DFT results

Q: What does r2SCAN give for Mn2Nb2VO8 (C2/c)?
A: The magnetic moment per atom is 0.00 μB per atom.

Task: estimate the r2SCAN result for NbW3S8 (P-6m2) (uniaxial strain ε = -2% along [0001]).
Answer: density of states within about 0.4 eV of the Fermi energy 0.181 states/eV per atom